The reaction O-H* + Mo(NtBu)2(NMe2)2 → O-Mo(NtBu)2(NMe2)* + HNMe2 (with further changes of bonds; Mo(NtBu)2(NMe2)2 = bis(tert-butylimido)bis(dimethylamido)molybdenum) on TiN(111) ending in a complete oxygen layer at the would-be nitrogen sites, with every third O atom bonded to H (cell footprint 1.62 nm², gas pressure set to 10 Pa) was studied in transition-state theory on optB88-vdW//r2SCAN+rVV10 (remark: r2SCAN+rVV10 missed its lab check on sticking probabilities; an upper limit; no saddle was found), where its log10 of the reaction probability per collision (250 °C) equals 0.0.